{"compound": "TiCoP", "space_group": "P21/m, No. 11", "method": "r2SCAN", "modulus of elasticity in shear [GPa]": 135, "elastic modulus [GPa]": 338, "Poisson's ratio": 0.25, "density [g/cm^3]": 6.35, "incompressibility K [GPa]": 224, "universal elastic anisotropy index": 0.05}
{"compound": "Sc4GaO", "space_group": "Cmcm, No. 63", "method": "r2SCAN", "average QTAIM charge of Sc [e]": 0.98, "average QTAIM charge of Ga [e]": -2.33, "average QTAIM charge of O [e]": -1.59}